Simulation summary

Compound & Space group & Functional & Shear elastic modulus [GPa] & Young's modulus E [GPa] \\
\hline
Ga$_{2}$Ti$_{5}$ & P2$_{1}$/m & DFT-PBEsol & 67 & 170 \\
O$_{8}$VYZr$_{2}$ & I$\bar{4}$ & DFT-r2SCAN & 47 & 130 \\
F$_{3}$HgK & Pm$\bar{3}$m & DFT-r2SCAN & 14 & 38 \\
BaMo$_{2}$O$_{8}$Rb$_{2}$ & R$\bar{3}$m & r²SCAN+rVV10 & 17 & 46 \\